DFT results

## SnGe₅N₈ [R3̄m], +2% uniaxial strain parallel to [11̄00]
DFT-PBE results
lattice constant a: 6.049 Å
lattice constant c: 14.72 Å
density: 6.425 g/cm³
mean distance to the nearest neighbour: 1.970 Å
shortest distance from Ge to its first shell of neighbours: 1.918 Å
longest distance from Ge to its first shell of neighbours: 2.087 Å

## PtCu [P4mm]
DFT (LDA) results
lattice constant a: 2.725 Å
lattice constant c: 10.47 Å
density: 16.58 g/cm³
mean distance to the nearest neighbour: 2.545 Å
shortest distance from Cu to its first shell of neighbours: 2.440 Å
longest distance from Cu to its first shell of neighbours: 2.725 Å
expt.: PtCu (rhombohedral mineral, R-3m): density = 15.63 g/cm³ (calculated from X-ray cell)